DFT results

According to HSE06 on r2SCAN geometries, a Ga atom (bonded to 4 O; to 5 O without the defect; 2.49 Å from the defect) at an O vacancy holding two H (charge 0; as two H on metals; the missing O was bonded to 2 Ga and 1 Zn; nearest metals Ga at 1.9 Å, Zn at 2.1 Å, Ga at 2.5 Å, Ga at 3.1 Å and Zn at 3.4 Å) in amorphous InGaZnO4 (remark: such values missed their lab check; a learned potential made the glass) has a ⁷¹Ga QCC (C_Q) of 10.2 MHz.